Computed values

MACE-MPA-0 (machine-learned potential) run on Mg2TiSn (space group P4/mmm) finished: bulk modulus = 65 GPa
HISS run on TiPd2In (space group Fm-3m) finished: bulk modulus = 163 GPa
MACE-MPA-0+D3(BJ) (machine-learned potential) run on rhombohedral HIOZr (space group R-3m) finished: bulk modulus = 43 GPa
DFT (PBEsol) run on trigonal Hg2Mg3S6Zn (space group P3m1) finished: bulk modulus = 60 GPa
HSE06 hybrid DFT run on tetragonal As2Ge2TiZr (space group P4mm) finished: bulk modulus = 123 GPa
PET-OMat-S (machine-learned potential) run on cubic Bi4Pd3PtY4 (space group P-43m) finished: bulk modulus = 76 GPa
PET-MAD-S 1.6 (machine-learned potential) run on monoclinic Ge7SiZr4 (space group Cm) finished: bulk modulus = 105 GPa
HISS run on orthorhombic Ba3La (space group Cmmm) finished: bulk modulus = 12 GPa
DFT (PBEsol) run on In4AlN5 (space group I-4m2) finished: bulk modulus = 147 GPa
HSE06 hybrid DFT run on SrGeF6 (space group Fm-3m) finished: bulk modulus = 53 GPa
DFT (PBEsol) run on trigonal HgMgS4Zn2 (space group P3m1) finished: bulk modulus = 66 GPa
DFT (PBEsol) run on trigonal C6Hf5Nb (space group P-3m1) finished: bulk modulus = 260 GPa
r2SCAN meta-GGA run on tetragonal SSe3Si4Zr4 (space group I4mm) finished: bulk modulus = 83 GPa
rigid-ion Morse (force field) run on cubic Mg4O8SiSn (space group F-43m) finished: bulk modulus = 149 GPa
rigid-ion Morse (force field) run on Mg4ZrSnO8 (space group P2/m) finished: bulk modulus = 144 GPa
HSE06 hybrid DFT run on hexagonal InZr3 (space group P6_3/mmc) finished: bulk modulus = 102 GPa
HSE06 hybrid DFT run on LaPtIn3 (space group I4mm) finished: bulk modulus = 76 GPa
SevenNet-l3i5 (machine-learned potential) run on hexagonal N5Ta4W (space group P-6m2) finished: bulk modulus = 296 GPa
N12 run on tetragonal AlRhTi2 (space group P4/mmm) finished: bulk modulus = 138 GPa
HSE03 run on Hf2Nb3V3S12 (space group P1) finished: bulk modulus = 53 GPa
DFT (PBEsol) run on trigonal Ag2Mg6Pd (space group P-3m1) finished: bulk modulus = 60 GPa
DFT (PBEsol) run on tetragonal Ag2LuY3 (space group P4/mmm) finished: bulk modulus = 60 GPa
MACE-MPA-0 (machine-learned potential) run on rhombohedral Mg2Se5Zn3 (space group R3m) finished: bulk modulus = 52 GPa
PET-OMat-S (machine-learned potential) run on orthorhombic GeHf2Si (space group Pmn2_1) finished: bulk modulus = 137 GPa